Computed values

crystal & system & theory & remark & lower bound on log10(r$_{uptake}$ on Ru(0001) / r$_{uptake}$ on SiOCH) at 250 °C & lower bound on log10(r$_{uptake}$ on Ru(0001) / r$_{uptake}$ on SiOCH) at 350 °C & upper bound of log_10(r_Ru(0001)/r_SiOCH), r = uptake rate, at 250 °C & upper bound of log_10(r_Ru(0001)/r_SiOCH), r = uptake rate, at 350 °C \\
\hline
bare Ru(0001) versus methylated amorphous SiO2 (a model of SiOCH), with 2.8 Si-CH3 and 1.4 OH per nm² & initial uptake of tricarbonyl(trimethylenemethane)ruthenium after the inhibitor 1,2,4-triazole (100 Pa; a layer with a one-molecule gap in each cell wherever it stays), precursor at 10 Pa & transition-state theory on rev-vdW-DF2//r2SCAN+rVV10 (no better than guessing on published processes) & this method missed its lab check on sticking probabilities; first steps on ideal surfaces, not a film's selectivity; one patch of a glass that a learned potential made; the limits are for a further step that takes 1 s or no time; the slab may have a lower form; this approach missed its lab check on selectivity; uptake on Ru(0001) is rough; uptake on SiOCH may be too low & 9.7 & 8.5 & 12.1 & 12.7 \\